According to PET-OMAD-S (machine-learned potential), neutral antisite Se on the Mg sublattice (SeMg) in MgSe2 (R-3m, rhombohedral) (24-atom cell, Se-rich) (remark: doubtful: the cell's symmetry or starting geometry may have kept it from a lower structure) has a formation energy of 1.30 eV.

According to optPBE-vdW, elpasolite K2NaFeF6 has a maximum local spin moment of 4.145 Bohr magnetons.